We ran r2SCAN on Cd2CuGaTe4 (space group I-4, #82) (carriers: holes, per-atom: 0.1) and found that its r2SCAN superconducting transition temperature at a doping of 0.1 holes per atom is 0.0 K, its r2SCAN-based critical temperature for superconductivity in anisotropic theory under p-type doping of 0.1 holes per atom is 0.0 K, its r2SCAN λ_ep at a hole doping of 0.1 h⁺/atom is 0.24 and its Allen–Dynes log-average phonon frequency (0.1 holes/atom, r2SCAN) is 7.4 meV.
We ran Boltzmann equation in r²SCAN+rVV10, with Al's mass set to 69.7 on chalcopyrite AlCuS2 (space group I-42d, #122) (temperature: 300, mass of: Al, mass: 69.7) and found that its κ_l,avg (300 K, BTE, r2SCAN, mass of one element modified) is 10.79 W/mK, its largest principal value of the r2SCAN BTE lattice thermal conductivity tensor at 300 K with the mass of one element artificially altered is 11.22 W/mK, its lattice thermal conductivity along the least conductive direction at 300 K (BTE, r2SCAN, one element's atomic mass modified) is 10.57 W/mK, its r2SCAN-BTE phonon thermal conductivity anisotropy factor (highest/lowest direction) at 300 K after changing the atomic mass of one element is 1.06, its κ_lat (avg., isotopically pure, 300 K, r2SCAN-BTE, mass of one element modified) is 10.85 W/mK and its average phonon linewidth-to-frequency ratio at 300 K from the r2SCAN Boltzmann transport equation with the mass of one element modified is 2.75 %.